According to HSE06, Pca2₁ ZrO2 with Ba on 3.12% and Nb on 6.25% of the cation sites (stress-free, one quasi-random Zr29Nb2BaO64 cell, single domain, axis 1 the long one and 3 along the polarization as counted from fluorite) (remark: not checked against measurements) has a piezoelectric charge coefficient (d33) of -2.1 pm/V, a piezoelectric charge coefficient (d31) of -8.4 pm/V, a piezoelectric charge coefficient (d32) of -2.4 pm/V, a piezoelectric charge coefficient (d15) of -4.4 pm/V, a piezoelectric charge coefficient (d24) of 9.6 pm/V and a piezoelectric strain coefficient d33,f of a laterally clamped film, along c of -4.73 pm/V. According to RPBE//r²SCAN+rVV10, the ligand transfer O* + SO2Cl2 → O-SO2Cl* + Cl*, which hands Cl to a top Al atom (originally bonded to 3 O) on clean α-Al2O3(0001) (1.37 nm² cell) (remark: not checked against measurements) has an energy of adsorption before the reaction step (negative if bound) of -0.14 eV and a ΔE from the separated reactants to the product of -1.87 eV. At the ωB97M-V//ωB97X-D3(BJ) level, the gas-phase dissociative ionization e⁻ + PdCl2 → PdCl⁺ + Cl + 2 e⁻ (remark: not checked against measurements) shows an E_th (thermochemical, 0 K) of 11.88 eV. According to PBEsol ΔSCF on r²SCAN+rVV10 geometries, a surface Hf atom (bonded to 6 O, and to S of the adsorbate; 1.1 Å below the adsorbate-free surface's top heavy atom) beside intact adsorbed EtSH on pristine (-111) facet of m-HfO2 (coverage 0.76 per nm²) (remark: its lab check passed, but had no case like this; at best metastable, as a reacted form is lower; less sure for a transition metal in a compound) has a Hf 4f7/2 relative binding energy (substrate line set to zero) of 0.14 eV.